DFT results

At the r2SCAN with HSE06 band edges level, Hf3Si on top of a-Al2O3 (remark: a learned potential made the glass; doubtful) shows a p-type Schottky barrier of 4.68 eV. At the r2SCAN with HSE06 band edges level, Rh3Sn on top of a-HfO2 (remark: a learned potential made the glass; doubtful) shows a p-type Schottky barrier of 3.41 eV.